With LDA, we obtain for Sc2PdAl8 [P4/mmm] a density of 3.77 g/cm³, an energy above competing phases of 15 meV/atom and a states at Fermi level of 0.31 per eV per atom.
Calculations on BaSr4O5 [R-3m] with r2SCAN yield a density of 5.25 g/cm³, an energy above competing phases of 15 meV/atom and a cohesive energy of 5.25 eV/atom.